First-principles data

According to rev-vdW-DF2, akimotoite (MgSiO3) (R-3) has an energy relative to the Cmcm structure of -128.1 meV/atom.
According to HSE06, NiB (Pnma) (remark: doubtful: it includes the strain energy of another functional's geometry) has an energy relative to the Cmcm structure of 16.59 meV/atom.
According to MACE-MPA-0 (machine-learned potential), ZrSi2 (P6_222) has an energy relative to the Cmcm structure of 154.2 meV/atom.
At the WC level, ZrSi (F-43m) (remark: doubtful: it includes the strain energy of another functional's geometry) shows an energy relative to the Cmcm structure of 1479 meV/atom.
At the PET-OMat-S (machine-learned potential) level, InVO4-V shows an energy relative to the Cmcm structure of 42.47 meV/atom.
According to HSE06, NbSi (P2_13) (remark: doubtful: it includes the strain energy of another functional's geometry) has an energy relative to the Cmcm structure of 102.2 meV/atom.